RPBE//rev-vdW-DF2 run on CH3C(O)CHC(CH2)O* → CH3C(CH)O* + CH2CO* on Cu(111) finished: activation energy from the adsorbed reactant = 0.98 eV
r2SCAN run on amorphous InGaZnO4, Ga atom (bonded to 4 O; 3.08 Å from the defect) at an O vacancy holding one H (charge -1; as H on metal; the missing O was bonded to 2 Ga and 1 Zn; nearest metals Ga at 1.9 Å, Zn at 2.1 Å, Ga at 2.7 Å, Ga at 3.1 Å and Zn at 3.4 Å) (remark: such values missed their lab check; a learned potential made the glass; it may ionize in a larger cell; metals trap two of the electrons, and in HSE06 such forms are almost never as stable as charge +1) finished: gallium-71 quadrupolar coupling C_Q = -13.9 MHz, quadrupolar asymmetry = 0.63
rev-vdW-DF2 run on dissociation of adsorbed CH3F into CH3* and F* on Si-terminated t-MoSi2(112) (tetragonal) (remark: not checked against measurements) finished: ΔrE for separately adsorbed species = -2.99 eV
PBEsol + Boltzmann transport with a constant mean free path run on Mg2Ir5BeB2 in P4/mbm, r2SCAN structure (remark: not checked against measurements) finished: transverse Lorentz-force magnetoresistance Δρ/ρ (mean over three axes, B × MFP = 100 T nm) = 5.2 %, transverse Lorentz-force magnetoresistance Δρ/ρ (mean over three axes, B × MFP = 1000 T nm) = 100 %, three-axis-averaged longitudinal orbital magnetoresistance at Bλ = 100 T·nm = 4.3 %, three-axis-averaged longitudinal orbital magnetoresistance at Bλ = 1000 T·nm = 60 %
HSE06 run on O vacancy in amorphous Ga–Zn–O with a cation ratio Ga:Zn of 1:5, mean for 8 oxygen sites, each surrounded by 4 Zn (remark: a learned potential made the glass; probably too shallow; leaves out levels buried in the valence band) finished: occupied KS defect level relative to the CBM, charge state 0 = -1.65 eV
scalar-relativistic r2SCAN run on pair of neutral F and Bi atoms in vacuum, spin-polarized (unrestricted), lowest state found finished: expectation value of the total spin-squared operator S² at r = 0.25 Å = 0.00, expectation value of the total spin-squared operator S² at r = 0.3 Å = 0.00, expectation value of the total spin-squared operator S² at r = 0.35 Å = 1.01, expectation value of the total spin-squared operator S² at r = 0.4 Å = 2.01, expectation value of the total spin-squared operator S² at r = 0.45 Å = 2.01, expectation value of the total spin-squared operator S² at r = 0.5 Å = 2.01
ωB97X-D3(BJ) run on gaseous BMe(OH), name: hydroxo(methyl)boron finished: zero point energy (ZPE) = 1.454 eV, ω_min (harmonic) = 73 cm-1, harmonic wavenumber of the highest-frequency mode = 3887 cm-1
LAK on r2SCAN geometries run on amorphous indium gallium zinc oxide with an atomic ratio of In:Ga:Zn = 4:2:3, O atom (bonded to 2 In, 1 Ga and 1 Zn; 3.08 Å from the defect) at interstitial H (charge -1; as H on metal; nearest metals In at 1.8 Å, Zn at 1.8 Å, Ga at 2.8 Å, In at 2.9 Å and Zn at 3.0 Å) (remark: such values missed their lab check; a learned potential made the glass; usually not the lowest form at this charge) finished: ¹⁷O quadrupole coupling C_Q (eQV_zz/h) = 2.14 MHz
transition-state theory on rev-vdW-DF2//r2SCAN+rVV10 run on SiOCH, modeled as methylated amorphous SiO2 with 2.8 Si-CH3 and 1.4 OH per nm², reaction O-H* + B2H6 → O-BH2* + BH3* + H2 (with further changes of bonds), 1.45 nm² surface unit cell, gas-phase pressure of 10 Pa (remark: not checked against measurements; one patch of a glass that a learned potential made; other bonds change too; the slab may have a lower form) finished: Arrhenius activation energy of the gaseous product's desorption step, 250 °C = 0.16 eV, log10 of the desorption rate constant of the gaseous product in s⁻¹ at 250 °C = 11.3
ωB97X-D3(BJ) run on gaseous SnH(NH2)2⁻, singlet, anion of: diamidohydridotin finished: zero point energy (ZPE) = 1.497 eV, ω_min (harmonic) = 167 cm-1, harmonic wavenumber of the highest-frequency mode = 3583 cm-1
r2SCAN on PBEsol geometries run on cubic molybdenum (Mo) in Im-3m, randomly distributed substitutional Si on Mo sites, N_defects/N_sites = 6.0/100 finished: N(EF) = 0.52 states/(eV atom)
r2SCAN run on zircon-type hafnium(IV) silicate, O-site vacancy, μ_tot(q = 0) = 0 μB, μ_tot(q = -1) = 1 μB (remark: one charge is never the lowest (negative U); this method missed its lab check) finished: (0/1-) level relative to the valence band maximum = 5.51 eV, (0/1-) level's depth below the conduction band minimum = 0.49 eV
scalar-relativistic MP2 run on pair of neutral Li and Pb atoms in vacuum, lowest state found, head-on (180° c.m. scattering), c.m. energies (remark: not checked against measurements; lacks spin-orbit coupling, which matters here) finished: r_min at 1 eV = 1.817 Å, r_min at 3 eV = 1.655 Å, r_min at 10 eV = 1.375 Å, r_min at 30 eV = 1.083 Å, r_min at 100 eV = 0.800 Å
r2SCAN run on amorphous oxide of In and Ga in the atomic ratio 2:1, O atom (bonded to 3 In at 2.05 to 2.10 Å), pristine structure from quench run 2 (remark: such values missed their lab check; a learned potential made the glass) finished: ¹⁷O quadrupole coupling C_Q (eQV_zz/h) = 5.34 MHz, quadrupolar asymmetry = 0.48
r2SCAN+rVV10 run on polar orthorhombic HfO2 whose cation sites are 6.25% Gd and 3.12% Ce, with 1.56% of the O sites vacant to compensate, unstressed, one Hf29Gd2CeO63 SQS, uniform polarization inversion, SA-type oxygen displacement across the cation planes, Pbcm structure on the path (remark: this method missed its lab check; real films switch at far lower fields) finished: intrinsic coercive field for forward switching, from the steepest slope of the energy path = 16.2 MV/cm, Ec,int from the path's maximum slope, backward direction = 20.2 MV/cm
DD-r2SCAN run on monoclinic hafnium(IV) oxide in P21/c, Cd substitutional on Hf, μ_tot(q = 0) = 0 μB, μ_tot(q = -1) = 1 μB (remark: a lower electronic state was found; one charge is never the lowest (negative U); one vibration describes it poorly; such values missed their lab check) finished: S (q = 0, from the q = -1 geometry) = 31, energy of the effective phonon mode at charge 0, 1D configuration coordinate for the 0/-1 transition = 77 meV, energy of the effective phonon mode at charge -1, 1D configuration coordinate for the 0/-1 transition = 28 meV